Computed values

Calculations on ZrP2S6 (P42/m) (at 300 K) with r²SCAN yield a median free path (heat carriers) of 37 nm, a median speed (heat carriers) of 2.3 km/s and a median lifetime (heat carriers) of 16 ps.
With r²SCAN, we obtain for cubic Li6O(PO4)Br (F-43m, no. 216) an elastic constant (C11) of 110 GPa, an elastic constant (C12) of 41.6 GPa and an elastic constant (C44) of 38.9 GPa.
Calculations on Lu2MgSe4 (Fd-3m) with r2SCAN+rVV10 yield a mean phonon frequency (Lu) of 101 cm-1, a mean phonon frequency (Mg) of 235 cm-1 and a mean phonon frequency (Se) of 144 cm-1.
With r²SCAN, we obtain for tetragonal AgMg2AlS4 (I-42m, no. 121) a highest phonon frequency of 478 cm-1, a highest longitudinal phonon frequency at gamma of 478 cm-1, a mean phonon frequency of 240 cm-1, a Debye temperature of the mean phonon frequency of 460 K, a widest phonon gap of 20 cm-1 and a zero point energy of 44.6 meV/atom.
Calculations on Gd3SbO7 (Cmcm) with r²SCAN yield a rms displacement along one axis at 298 K (Gd) of 0.074 Å, a rms displacement along one axis at 298 K (Sb) of 0.051 Å and a rms displacement along one axis at 298 K (O) of 0.085 Å.
Calculations on Cu2GaF6 (Pnnm) with r²SCAN (remark: without LO-TO splitting) yield a highest zone-center phonon frequency of 550 cm-1.
Calculations on electrons in CaBiO(CO3)F (Pcca) with r2SCAN+SOC yield a Seebeck coefficient at 300 K (doping 1e+18 per cm³) of -490 μV/K, a Seebeck coefficient at 300 K (doping 1e+19 per cm³) of -292 μV/K, a Seebeck coefficient at 300 K (doping 1e+20 per cm³) of -107 μV/K and a Seebeck coefficient at 300 K (doping 1e+21 per cm³) of -26 μV/K.
Calculations on holes in cubic Rb2KGaF6 with HSE06+SOC (remark: The holes are so heavy that they may hop rather than move in bands, which the calculation assumes) yield a Seebeck coefficient at 300 K (doping 1e+18 per cm³) of 852 μV/K, a Seebeck coefficient at 300 K (doping 1e+19 per cm³) of 654 μV/K, a Seebeck coefficient at 300 K (doping 1e+20 per cm³) of 455 μV/K and a Seebeck coefficient at 300 K (doping 1e+21 per cm³) of 257 μV/K.